DFT results

HfTiPt2Se6Te2 (space group #1) was studied in rVV10 (remark: doubtful: it relaxed to a cell whose proportions differ from the given one's by over 8%), where its computed energy gap equals 0.0 eV.
A (100)-oriented surface of K2PtAs2 (space group #63) (6.3 Å film) was studied in HSE06, where its computed energy gap equals 0.8 eV.
Within r2SCAN, a (010)-oriented surface of Zr6C2O (space group #58) (8.5 Å film) is found to have a computed energy gap of 0.0 eV.
Ba4Cu8Te3Se5 (space group #6) was studied in M05, where its computed energy gap equals 2.3 eV.
Within LDA, the (110) surface of Ag9Cu (space group Pmmm) (6.9 Å film) is found to have a computed energy gap of 0.0 eV.
Within HSE06, SrCa5Pt3Li3 (space group #8) is found to have a computed energy gap of 0.0 eV.
Within r2SCAN+rVV10, Ti6Ni3AgAl2 (space group I4mm) is found to have a computed energy gap of 0.0 eV.
Within HSE06, a (110)-oriented surface of HfTiAuCu (space group #99) (6.9 Å film) is found to have a computed energy gap of 0.0 eV.
Within PBEsol, a (110)-oriented surface of MgTb (space group #221) (8.0 Å film) is found to have a computed energy gap of 0.0 eV.
A (100)-oriented surface of CoPtNi2 (space group #119) (3.6 Å film) was studied in HISS, where its computed energy gap equals 0.0 eV.
A (11-20)-oriented surface of TlCrOsO6 (space group #149) (7.6 Å film) was studied in HISS, where its computed energy gap equals 0.9 eV.
A (110)-oriented surface of MgTiZn2 (space group #225) (6.7 Å film) was studied in LDA, where its computed energy gap equals 0.0 eV.
Within HISS, a (110)-oriented surface of MgZnS2 (space group #122) (9.8 Å film) is found to have a computed energy gap of 4.5 eV.
A (100)-oriented surface of Pt4Si (space group #129) (7.9 Å film) was studied in HSE06, where its computed energy gap equals 0.0 eV.
Within PBEsol, RuIr3Co2 (space group #2) (remark: not the ground state) is found to have a computed energy gap of 0.0 eV.
A (0001) film of Pd3Cu (about 9 Å thick, with Mn for the outermost Cu) was studied in HSE06, where its computed energy gap equals 0.0 eV.
Within LDA, a (110)-oriented surface of Sc3Co2Pd (space group #123) (4.4 Å film) is found to have a computed energy gap of 0.0 eV.
Within SOGGA, a (110)-oriented surface of BaY4In5 (space group #123) (8.0 Å film) is found to have a computed energy gap of 0.0 eV.
Within PBEsol, a (010)-oriented surface of Au3Sn2 (space group #43) (10.4 Å film) is found to have a computed energy gap of 0.0 eV.
CdSrCa3O5 (space group #8) was studied in HSE06, where its computed energy gap equals 4.2 eV.
A (110)-oriented surface of silver metaborate (space group #122) (11.5 Å film) was studied in r2SCAN, where its computed energy gap equals 1.9 eV.
AuAl8 (space group #139) was studied in HSE06, where its computed energy gap equals 0.0 eV.
A (010)-oriented surface of CaBi2O4 (space group #43) (14.9 Å film) was studied in r2SCAN, where its computed energy gap equals 2.3 eV.
Within HSE06, the (11-20) surface of La2Rh (space group R-3m) (10.6 Å film) is found to have a computed energy gap of 0.0 eV.